Within PBEsol+U+V (U and V by linear response), CuFeRh2O5 in P-6m2 (element: Fe) is found to have a highest PBEsol+U+V on-site magnetic moment of 3.64 μ_B.

HgCuO2 in I4_1/a (element: Cu) was studied in PBEsol+U+V (U and V by linear response), where its highest PBEsol+U+V on-site magnetic moment equals 0.68 μ_B.